CuFeBr2I2 (space group P1, No. 1), +1% (010) biaxial strain by r²SCAN+rVV10 (remark: doubtful: it relaxed to a cell whose proportions differ from the given one's by over 8%) → harmonic mean of the directional hole effective masses 1.484 m₀, largest atomic spin magnetic moment 3.717 Bohr magnetons, strain energy Es 0.538 meV atom⁻¹, direction-averaged in-plane stress σip (positive for tension) 0.273 GPa
hexagonal La2O3 (space group P-3m1), +4.5% shear strain between [1-100] and [0001] by r2SCAN meta-GGA (remark: doubtful) → harmonic mean of the directional hole effective masses 1.610 m₀
Cs2GeTe2 (space group Ibam, No. 72) by HSE06 hybrid DFT (remark: doubtful) → harmonic mean of the directional hole effective masses 0.725 m₀
TlLaIn2Cl6 (space group R3, No. 146) by TASK → harmonic mean of the directional hole effective masses 2.141 m₀
Pb5S2SeTe2 (space group I4mm, No. 107), P = 0.5 GPa by DFT (PBEsol) → harmonic mean of the directional hole effective masses 0.208 m₀
SiGeS4 (space group I-4, No. 82), -2% (100) biaxial strain by MS1 → harmonic mean of the directional hole effective masses 1.216 m₀
H6VO3F3 (space group R3m, No. 160), P = 3 GPa by v2-sregTM (remark: doubtful) → harmonic mean of the directional hole effective masses 5.623 m₀
BaCrO4 (space group I41/a), -0.5% uniaxial strain along [100] by r2SCAN meta-GGA (remark: doubtful) → harmonic mean of the directional hole effective masses 2.416 m₀
BaPb2Te3 (space group P-3m1, No. 164) by DFT (PBEsol) → harmonic mean of the directional hole effective masses 0.258 m₀, 50th-percentile optical transition energy 2.788 eV
MgCd5Te6 (space group C222) by DFT (PBEsol) → harmonic mean of the directional hole effective masses 0.188 m₀
C6H10BrNPbS2 (space group P-1) by vdW-DF3-opt1 → harmonic mean of the directional hole effective masses 2.692 m₀
Bi2InS4I (space group C2/m, No. 12) by r2SCAN meta-GGA → harmonic mean of the directional hole effective masses 0.783 m₀
ScGa2YN4 (space group Pmm2, No. 25) by r²SCAN+rVV10 → harmonic mean of the directional hole effective masses 2.095 m₀, 50th-percentile optical transition energy 6.045 eV
SnBr2 (space group Pnma), -1.5% uniaxial strain along [001] by r²SCAN+rVV10 (remark: doubtful) → harmonic mean of the directional hole effective masses 0.799 m₀
RbKLi2Cd2Te4 (space group C222) by DFT (PBEsol) → harmonic mean of the directional hole effective masses 0.367 m₀, shear modulus (VRH average) 9.59 GPa, isotropic Young's modulus in the Voigt–Reuss–Hill (VRH) scheme 24.94 GPa, Poisson's ratio from the Hill-averaged bulk and shear moduli 0.300, longitudinal sound speed in the polycrystalline material 2.664 km s⁻¹
C16H11BrO (space group P21/c), at 1 GPa by r²SCAN+D3(BJ) → harmonic mean of the directional hole effective masses 3.478 m₀